Task: estimate the rev-vdW-DF2 result for solid Li(C17H35N4) (C17H35N4 has SMILES CCN(CC)CCN=C(C)C=C(C)[N-]CCN(CC)CC) (molecular crystal, space group P-1, 4 formula units per primitive cell).
Answer: mean Li-N bond length 2.070 Å, closest approach of hydrogen atoms in different molecules 2.03 Å, shortest intermolecular d(C···H) 2.69 Å, shortest intermolecular d(N···H) 2.75 Å and shortest intermolecular d(C···Li) 3.79 Å